Calculated properties

When Ti5GaSi2 (#140) is calculated with r2SCAN meta-GGA, the mean atoms-in-molecules (AIM) charge on Ti is 1.04 e, the mean atoms-in-molecules (AIM) charge on Ga is -1.79 e and the mean atoms-in-molecules (AIM) charge on Si is -1.71 e.
When CsTl2Zn2Cl7 (#155) is calculated with r2SCAN+rVV10, the mean atoms-in-molecules (AIM) charge on Cs is 0.89 e, the mean atoms-in-molecules (AIM) charge on Tl is 0.73 e, the mean atoms-in-molecules (AIM) charge on Zn is 1.17 e and the mean atoms-in-molecules (AIM) charge on Cl is -0.67 e.
We ran r2SCAN meta-GGA on MnPd2Au (P4/mmm) and found that its mean atoms-in-molecules (AIM) charge on Mn is 1.02 e, its mean atoms-in-molecules (AIM) charge on Pd is -0.27 e and its mean atoms-in-molecules (AIM) charge on Au is -0.47 e.
We ran r2SCAN meta-GGA on Sr5V3O13 (#176) and found that its mean atoms-in-molecules (AIM) charge on Sr is 1.67 e, its mean atoms-in-molecules (AIM) charge on V is 2.22 e and its mean atoms-in-molecules (AIM) charge on O is -1.15 e.